Computed values

B3LYP-D4/C-PCM with no outer waters predicts that the aqueous [SnF(H2O)5]³⁺ ion (octahedral, singlet) has a d(Sn–F) of 1.933 angstrom, a minimum Sn–O(H2O) bond distance of 2.101 angstrom and a longest Sn–water bond distance of 2.109 angstrom.